First-principles data

Calculations on the adsorbed product of the step O-Mg(C5H5)* + NH3 → O-Mg(NH2)* + CpH (earlier: MgCp2 binds at O-H and loses Cp as CpH) on α-cristobalite SiO2(101) with 4.9 single silanols per nm² (coverage 0.61 per nm²) with r2SCAN on r2SCAN+rVV10 geometries (remark: the product may have lower forms) yield a vacuum level with the adsorbate relative to that of the adsorbate-free surface of 0.08 eV.